When orthorhombic As1 Sb2 Sc4 Te1 (Cmmm, no. 65) is calculated with HISS, the calculated Eg is 0.00 eV.